harmonic transition-state theory on r2SCAN+rVV10//rev-vdW-DF2 run on reaction MoO2(acac)2* → MoO2(CH3C(O)CHC(CH2)O)(acac)* + H* on Mo(321) precovered with 5.4 CH3 per nm², 1.67 nm² cell, acac: acetylacetonate (remark: the same calculation in rev-vdW-DF2 missed its lab check on clean surfaces' barriers; a stray imaginary mode, so a lower structure may lie near; the layer rearranges into a higher form than its reference, and a lower one may exist; the search may have missed a lower arrangement of the layer; may be too fast, as any rise to the separated fragments isn't counted) finished: log10 of the reactive sticking probability at 300 °C, assuming no blocking by the layer = 0.0
harmonic transition-state theory on optB88-vdW//rev-vdW-DF2 run on the reaction Ir(CH2CHCHCH2)(Cp)* → Ir(CH2CHCHCH2)* + (Cp)* on Ir(111) precovered with 5.6 NH per nm², 1.61 nm² cell (remark: the same calculation in rev-vdW-DF2 missed its lab check on clean surfaces' barriers; the layer has a lower arrangement that the search missed; counts from the reactant's rearranged layer; the top may be too high, as its layer is in a higher form than the reactant's; the search may have missed a lower arrangement of the layer; DFT didn't follow the whole path; may be too fast, as any rise to the separated fragments isn't counted) finished: log10 of the reactive sticking probability at 300 °C, assuming no blocking by the layer = -16.1
harmonic transition-state theory on rev-vdW-DF2 run on the reaction Ru(C6H6)(chd)* → Ru(chd)* + C6H6* on Ru(10-15) precovered with 1.2 chd per nm², 1.69 nm² cell, chd: 1,3-cyclohexadiene (remark: this method missed its lab check on clean surfaces' barriers; DFT didn't follow the whole path; may be too fast, as any rise to the separated fragments isn't counted) finished: log10 of the reactive sticking probability at 300 °C, assuming no blocking by the layer = 0.0
harmonic transition-state theory on RPBE//rev-vdW-DF2 run on CH₃OH* dissociating to CH₃O* + H* on Rh(111) at 2.5 Me-amd/nm², 1.57 nm² cell, Me-amd: N,N'-dimethylacetamidinate (remark: any barrier to entering the layer is left out) finished: log10 of the reactive sticking probability at 300 °C, assuming no blocking by the layer = -12.8